compound  space group  system  functional  remark  equilibrium Ea for Mo-vacancy-assisted diffusion from the ground-state site, Mo-rich [eV]  equilibrium activation energy for diffusion by the Si vacancy mechanism, relative to its most stable site (Mo-rich limit) [eV]  equilibrium activation energy for diffusion by the Mo vacancy mechanism, relative to its most stable site (Si-rich limit) [eV]  equilibrium Ea for Si-vacancy-assisted diffusion from the ground-state site, Si-rich [eV]
MoSi2  I4/mmm  rhodium impurity atoms dissolved, chemical-potential range limited by precipitation of the pure elements or by vacancies forming spontaneously, without other compounds as competing phases  optB86b-vdW on r2SCAN geometries  the same calculation in r2SCAN missed its lab check; may not be converged with the cell's size; this route is in doubt  9.12  2.64  7.74  5.40